{"compound": "Nb4Ru4CN3", "space_group": "P-1", "method": "rev-vdW-DF2", "density of states N(E) averaged over approximately EF ± 0.4 eV [states/eV per atom]": 0.653}
{"compound": "ordered Cs0.5Rb0.5HCl2", "space_group": "I422", "method": "HSE06", "remark": "doubtful", "hole conductivity effective mass (directional harmonic mean) [m0]": 1.727}
{"compound": "BaAuZn2Ga", "space_group": "I4mm", "method": "HSE06", "formation enthalpy [eV atom⁻¹]": -0.42}
{"compound": "In4GaP4Bi", "space_group": "R3m", "method": "PET-MAD-S 1.6 (machine-learned potential)", "remark": "without LO-TO splitting", "highest-frequency Γ mode without LO–TO splitting [1/cm]": 354}